Computed values

compound	case	functional	remark	result
freestanding (011)-oriented HfO2 thin film 8 cation layers thick, cut from the ferroelectric orthorhombic Pca2_1 phase	polar axis along c, 2 O per surface replaced by 2 F each, per 37 Å² cell	r2SCAN+rVV10	not checked against measurements	effective coordination number in cation layer 7 (counted from the polarization's positive face) 6.6; effective coordination number in cation layer 8 (counted from the polarization's positive face) 5.7
free-standing (110) slab of monoclinic (P21/c) Hf0.5Zr0.5O2 with 8 cation layers	Hf and Zr alternating plane by plane, 1 surface O swapped for 2 F apiece on each side of a cell of area 38 Å²	r2SCAN+rVV10	not checked against measurements	effective coordination number in cation layer 7 (counted from the face with the higher vacuum level) 6.8; effective coordination number in cation layer 8 (counted from the face with the higher vacuum level) 5.8
a free-standing (112) film of 8 cation layers cut from tetragonal (P42/nmc) ZrO2	indexed on a 3.6 × 3.6 × 5.2 Å cell, 1×2 cell, bare	r2SCAN+rVV10	not checked against measurements; it may have no barrier to the lower form; only metastable	effective coordination number in cation layer 7 (counted from the face with the higher vacuum level) 6.3; effective coordination number in cation layer 8 (counted from the face with the higher vacuum level) 5.3